First-principles data

r²SCAN+rVV10 gives a neutral missing Se atom in rhombohedral InScSe₂ (space group R3̄m) (Se-rich growth conditions) a formation energy of 3.47 eV. DFT-r2SCAN predicts that a neutral missing Ag atom in tetragonal Hg₂AgZr₅ (space group P4₂/mcm) (Ag-rich growth conditions) has a formation energy of 1.39 eV.